{"compound": "gas-phase oxidative addition Ir(acac)(cod) + HCl → IrH(acac)(cod)Cl", "system": "acac: acetylacetonate, cod: 1,5-cyclooctadiene", "method": "ωB97X-D3(BJ)", "activation entropy at 298 K and 1 bar (from separated reactants, singlet path) [J/(mol K)]": -148.0, "zero-point contribution to the activation enthalpy (from separated reactants, singlet path) [kJ/mol]": 3.8}
{"compound": "Si", "system": "defect pair of the fluorine interstitial and a substitutional gold impurity (F_i–Au_Si), charge -1, spin 1/2, about Cs symmetry, nucleus: Au with 3 Si at 2.34 to 2.43 Å and 1 F at 2.47 Å, part of the defect, 2.43 Å from the atom with the most spin", "method": "DD-PBE0 on HSE06 geometries", "remark": "transition-metal guests' couplings missed their lab check; sensitive to the k-mesh; the orbital term is left out, and may be large", "isotropic ¹⁹⁷Au hyperfine coupling a [MHz]": -29.2, "axial ¹⁹⁷Au hyperfine coupling b (A∥ = a + 2b) [MHz]": 16.4}